Simulation summary

rock-salt CrN, -1% axial strain in the [111] direction | SevenNet-0 (machine-learned potential) (remark: not the ground state) | total energy per atom referenced to zero strain -0.236 meV per atom | uniaxial tensile stress (negative in compression) 0.821 GPa
Hf2NbTiO8 (P-42m), +1.5% biaxial strain in the (001) plane, other dimensions held | DFT-PBEsol (remark: doubtful: the cells may be in different spin or electronic states, so their differences needn't come from the stated change) | total energy per atom referenced to zero strain 6.633 meV per atom | mean biaxial stress (tension positive) 7.430 GPa
Co4GeSi3 (R3), -0.75% biaxial strain in the (0001) plane | DFT-PBEsol | total energy per atom referenced to zero strain 1.603 meV per atom | mean biaxial stress (tension positive) -3.154 GPa
hexagonal CoCu (P6$_{3}$/mmc), -0.8% axial strain in the [1$\bar{1}$00] direction | MACE-MPA-0 (machine-learned potential) | total energy per atom referenced to zero strain 0.434 meV per atom | uniaxial tensile stress (negative in compression) -1.501 GPa
beta-SiC, ε$_{biax}$ = +3% in the (110) plane, all other strains zero | PBE+D4 | total energy per atom referenced to zero strain 31.73 meV per atom | mean biaxial stress (tension positive) 15.53 GPa
monoclinic Sn$_{3}$GeSi$_{2}$N$_{8}$ (Pm), +2% axial strain in the [001] direction | DFT-PBE | total energy per atom referenced to zero strain 2.424 meV per atom | uniaxial tensile stress (negative in compression) 2.942 GPa
monoclinic Ge$_{13}$Si$_{3}$ (Cm), -1.5% axial strain in the [010] direction | GFN1-xTB (tight binding) | total energy per atom referenced to zero strain 1.711 meV per atom | uniaxial tensile stress (negative in compression) -1.540 GPa
Ga5AlP6 (Pm), +1.5% biaxial strain in the (001) plane | PET-OMat-S (machine-learned potential) | total energy per atom referenced to zero strain 5.062 meV per atom | mean biaxial stress (tension positive) 2.530 GPa